* Na$_{10}$AsPO$_{8}$Te$_{2}$ [#115]: HISS (remark: doubtful: it includes the strain energy of another functional's geometry) energy of mixing from Na5PO4Te and Na5AsO4Te in the P4/nmm structure 0.693 meV/atom